formula & symmetry & method & remark & result \\
\hline
MgTeO$_{3}$·6H$_{2}$O & R3, #146 & r²SCAN+rVV10 & - & phonon cutoff frequency 3462 cm^-1; maximum ω$_{LO}$(Γ) 3462 cm^-1 \\
AgCoF6 & P-1 & r²SCAN+U+rVV10 & - & phonon cutoff frequency 700 cm^-1; maximum ω$_{LO}$(Γ) 699 cm^-1; phonon band centre 283 cm^-1; Debye temperature from the mean lattice vibrational frequency 544 K; widest phononic band gap 66 cm^-1; E$_{ZPE}$ 52.7 meV atom⁻¹ \\
Ca$_{3}$MgTe$_{4}$ & P4/mmm, #123 & r²SCAN+rVV10 & - & phonon cutoff frequency 242 cm^-1; maximum ω$_{LO}$(Γ) 242 cm^-1; phonon band centre 123 cm^-1; Debye temperature from the mean lattice vibrational frequency 237 K; widest phononic band gap 0 cm^-1; E$_{ZPE}$ 23.0 meV atom⁻¹ \\
LiCu2SbS4 & I-42m & r2SCAN & - & phonon cutoff frequency 395 cm^-1; maximum ω$_{LO}$(Γ) 392 cm^-1; phonon band centre 208 cm^-1; Debye temperature from the mean lattice vibrational frequency 399 K; widest phononic band gap 24 cm^-1; E$_{ZPE}$ 38.7 meV atom⁻¹ \\
K3Pt2O4 & Cmcm & r2SCAN & may be too low, without LO-TO splitting & phonon cutoff frequency 601 cm^-1 \\
La$_{2}$YSbO$_{7}$ & Imma, #74 & r2SCAN & - & phonon cutoff frequency 743 cm^-1; phonon band centre 317 cm^-1; Debye temperature from the mean lattice vibrational frequency 608 K; widest phononic band gap 0 cm^-1; E$_{ZPE}$ 59.0 meV atom⁻¹; specific heat at constant volume at 298 K 0.367 J g⁻¹ K⁻¹ \\
C$_{2}$H$_{5}$Li$_{2}$NO$_{6}$S & Pna2$_{1}$, #33 & r²SCAN+rVV10 & - & phonon cutoff frequency 3393 cm^-1; maximum ω$_{LO}$(Γ) 3393 cm^-1; phonon band centre 931 cm^-1; Debye temperature from the mean lattice vibrational frequency 1787 K; widest phononic band gap 1345 cm^-1; E$_{ZPE}$ 173.2 meV atom⁻¹ \\
Hf$_{2}$ZrS$_{6}$ & C2/m, #12 & r²SCAN+rVV10 & - & phonon cutoff frequency 345 cm^-1; maximum ω$_{LO}$(Γ) 344 cm^-1; phonon band centre 215 cm^-1; Debye temperature from the mean lattice vibrational frequency 412 K; widest phononic band gap 0 cm^-1; E$_{ZPE}$ 40.0 meV atom⁻¹ \\
CrSnMoO$_{6}$ & P4$_{2}$nm, #102 & r²SCAN+U & - & phonon cutoff frequency 790 cm^-1; phonon band centre 402 cm^-1; Debye temperature from the mean lattice vibrational frequency 772 K; widest phononic band gap 19 cm^-1; E$_{ZPE}$ 74.8 meV atom⁻¹; specific heat at constant volume at 298 K 0.448 J g⁻¹ K⁻¹ \\
GdOCl & P4/nmm, #129 & r2SCAN & - & phonon cutoff frequency 586 cm^-1; maximum ω$_{LO}$(Γ) 557 cm^-1; phonon band centre 241 cm^-1; Debye temperature from the mean lattice vibrational frequency 461 K; widest phononic band gap 93 cm^-1; E$_{ZPE}$ 44.7 meV atom⁻¹ \\
NiCo2S4 & Fd-3m & r2SCAN & - & phonon cutoff frequency 415 cm^-1; phonon band centre 265 cm^-1; Debye temperature from the mean lattice vibrational frequency 508 K; widest phononic band gap 14 cm^-1; E$_{ZPE}$ 49.2 meV atom⁻¹; specific heat at constant volume at 298 K 0.496 J g⁻¹ K⁻¹ \\
Sr3PbF8 & I4/mmm & r2SCAN & - & phonon cutoff frequency 374 cm^-1; maximum ω$_{LO}$(Γ) 374 cm^-1; phonon band centre 201 cm^-1; Debye temperature from the mean lattice vibrational frequency 386 K; widest phononic band gap 14 cm^-1; E$_{ZPE}$ 37.4 meV atom⁻¹ \\
BaCaFe$_{4}$O$_{7}$ & Cc, #9 & r²SCAN+U & - & phonon cutoff frequency 680 cm^-1; maximum ω$_{LO}$(Γ) 678 cm^-1; phonon band centre 305 cm^-1; Debye temperature from the mean lattice vibrational frequency 586 K; widest phononic band gap 10 cm^-1; E$_{ZPE}$ 56.8 meV atom⁻¹ \\
BiB$_{2}$O$_{4}$(OH) & P3$_{1}$, #144 & r2SCAN & - & phonon cutoff frequency 3588 cm^-1; maximum ω$_{LO}$(Γ) 3578 cm^-1; phonon band centre 685 cm^-1; Debye temperature from the mean lattice vibrational frequency 1314 K; widest phononic band gap 2272 cm^-1; E$_{ZPE}$ 127.3 meV atom⁻¹ \\
Ca$_{5}$Sb$_{2}$Te$_{2}$ & Cmce, #64 & r²SCAN+rVV10 & - & phonon cutoff frequency 245 cm^-1; maximum ω$_{LO}$(Γ) 241 cm^-1; phonon band centre 129 cm^-1; Debye temperature from the mean lattice vibrational frequency 247 K; widest phononic band gap 0 cm^-1; E$_{ZPE}$ 23.9 meV atom⁻¹ \\
Cs2Nb3O5Cl7 & C2/c & r²SCAN+rVV10 & - & phonon cutoff frequency 947 cm^-1; phonon band centre 241 cm^-1; Debye temperature from the mean lattice vibrational frequency 463 K; widest phononic band gap 77 cm^-1; E$_{ZPE}$ 44.9 meV atom⁻¹; specific heat at constant volume at 298 K 0.420 J g⁻¹ K⁻¹ \\